{"formula": "Cu5Co7", "sg": "P3m1, No. 156", "xc": "PBEsol", "formation energy [eV/atom]": 0.08}
{"formula": "Ba2Al2O5", "sg": "P4/mmm, No. 123", "xc": "HSE06", "remark": "doubtful: two programs disagree under PBEsol", "formation energy [eV/atom]": -2.89}